DFT results

crystal & space group & theory & excess enthalpy over a mechanical mixture of Cm In5Al3N8 and Cm In5Ga3N8 [meV per atom] \\
\hline
In5AlGa2N8 & Cm & HISS & 1.392 \\